## Al(Me-amd)(C2H5)2* on mixed Al/Ni-terminated NiAl(110), Me-amd: N,N'-dimethylacetamidinate
optB88-vdW//rev-vdW-DF2 results
remark: the same calculation in rev-vdW-DF2 missed its lab check on binding energies
ΔG of adsorption at 200 °C and a pressure of 10 Pa, harmonic adsorbate model: 0.16 eV